Computed values

With LAK + Landauer transport, we obtain for the carbon-containing Σ = 5 (001) twist boundary in face-centred cubic Ir (interstitial, 2.71 solute atoms per nm²) (remark: the same calculation in r2SCAN missed its lab check on pure metals' clean boundaries; may not be converged) a specific resistance added to the clean boundary's of -0.014 fΩ m², a specific resistance of 0.610 fΩ m², a mean electron reflection probability of 54.8 % and a Landauer conductance per area of 0.8995 ×10¹⁵ S/m².
With r2SCAN + Landauer transport, we obtain for Ru at the Σ3 (111)[1-10] symmetric tilt grain boundary in bcc W (substituting for W, 5.75 solute atoms per nm²) (remark: this method missed its lab check on pure metals' clean boundaries; may not be converged) a specific resistance added to the clean boundary's of 0.9 fΩ m², a specific resistance of 2.37 fΩ m², a mean electron reflection probability of 66.7 % and a Landauer conductance per area of 0.2815 ×10¹⁵ S/m².